First-principles data

Eu2SAt2 in R-3m was studied in r2SCAN+rVV10, where its volume equals 36.0 Å³/atom.

Within r2SCAN+U, silver copper scandium fluoride (AgCuScF6) in C2/c is found to have a volume of 14.3 Å³/atom.

Within r2SCAN, BaMgZnO3 in Cmcm is found to have a volume of 13.4 Å³/atom.

Within r2SCAN, rhodium zinc phosphide (Rh6ZnP4) in P-6m2 is found to have a volume of 13.6 Å³/atom.